(1 1 1)-oriented Ir<sub>3</sub>Rh surface (Pm-3m), 4.4 Å thin film / PBEsol (remark: doubtful) / density of states N(E) averaged over approximately E<sub>F</sub> ± 0.2 eV 1.330 states/eV per atom
Y2CoZn (Fm-3m) / SCAN+rVV10 / density of states N(E) averaged over approximately E<sub>F</sub> ± 0.2 eV 0.693 states/eV per atom / ⟨v<sub>F</sub>⟩ 4.437 10⁵ m/s
CoPd3Ni4 (I4/mmm) / HISS / density of states N(E) averaged over approximately E<sub>F</sub> ± 0.2 eV 0.240 states/eV per atom / spin polarisation near the Fermi level -25.56 % / highest spin moment of any atom 1.996 μB
IrSn2, (311) film, about 8 Å thick / BEEF-vdW / density of states N(E) averaged over approximately E<sub>F</sub> ± 0.2 eV 0.755 states/eV per atom
Ir3ZnGa2 (P4/mmm), (110) surface, 4.3 Å film / PBEsol / density of states N(E) averaged over approximately E<sub>F</sub> ± 0.2 eV 1.167 states/eV per atom
Y5SbBi4 (I4/m), (100) surface, 9.8 Å film / PBEsol / density of states N(E) averaged over approximately E<sub>F</sub> ± 0.2 eV 0.100 states/eV per atom
LaZnRhGe<sub>2</sub> (I-4m2) / optB88-vdW / density of states N(E) averaged over approximately E<sub>F</sub> ± 0.2 eV 0.524 states/eV per atom
(10-10)-oriented TiPd<sub>2</sub>In surface (P6<sub>3</sub>/mmc), 7.6 Å thin film / LDA / density of states N(E) averaged over approximately E<sub>F</sub> ± 0.2 eV 0.724 states/eV per atom